Task: estimate the r2SCAN+U result for CrYGeO5 (Pbam, orthorhombic).
Answer: me* 1.20 m0

Q: What does r2SCAN+rVV10 give for PbTl4I6 (Pbam, orthorhombic)?
A: The me* is 0.37 m0.

Task: estimate the DFT (r2SCAN) result for distorted inverse spinel lithium copper vanadate.
Answer: me* 10.00 m0

Task: estimate the r2SCAN+rVV10 result for Ag3PF8 (C222, orthorhombic).
Answer: me* 0.79 m0